Computed values

When Fe on Si's site in 3C-SiC (F-43m) (3C polytype, charge +2, spin 1, about Td symmetry) is calculated with HSE (remark: may be spin-contaminated), the integrated spin density summed over all C sites is -0.97 electrons, the integrated spin density summed over all Fe sites is 2.83 electrons and the integrated spin density summed over all Si sites is 0.14 electrons.